First-principles data

Formula & Case & Theory & Remark & Initial-state O 1s core-level shift (CLS) from the mean O binding energy in the defect-free film [eV] & Initial-state oxygen 1s core-electron binding energy minus that of the same atom without the defect [eV] \\
\hline
low-density a-InGaZnO$_{4}$ (ρ = 4.75 g/cm³) & O atom (bonded to 2 Ga and 2 Zn; 3.72 Å from the defect) at interstitial H (charge -1; as a hydroxyl; nearest metals Ga at 2.4 Å, Ga at 2.5 Å, Zn at 2.5 Å, Zn at 3.2 Å and In at 3.4 Å) & r²SCAN & not checked against measurements; a learned potential made the glass; metals trap two of the electrons, and in HSE06 such forms are almost never as stable as charge +1; includes a lasting rearrangement of the glass; without the cell's charged background, about 0.2 eV higher per unit of positive charge; with the core hole its sign may differ & 0.95 & 0.20 \\